ordered Ba$_{1.75}$Sr$_{0.25}$BiAlO$_6$ (P$\bar{4}$3m, no. 215) (wavelength: 580, thickness: 500, diameter: 5, bias: 0, gap: HSE06, bands: semilocal) was studied in HSE06, with r²SCAN's spin-orbit correction, where its computed energy gap of the photodiode's absorbing layer equals 1.31 eV.